ZrWGe₂Si₂ [P4mm]; PET-OMAD-S (machine-learned potential); bulk modulus: 153 GPa
In₂GaBSb₃P [Pmm2]; PET-OMAD-S (machine-learned potential); bulk modulus: 59 GPa
TaMoRu₄Rh₂ [P4/mmm]; PBEsol; bulk modulus: 309 GPa
Ba3NF3 [P21/m]; PET-MAD-S 1.6 (machine-learned potential); bulk modulus: 46 GPa